DFT results

tetragonal Ni2CoGa (I4/mmm, no. 139) was studied in r²SCAN, where its crystallographic density D_x equals 9.11 g/cm^3, its energy above the lowest-energy combination of other phases equals 66 meV/atom, its cohesive energy (E_coh) equals 4.40 eV per atom and its electronic density of states at the Fermi level N(E_F) equals 0.37 per eV per atom.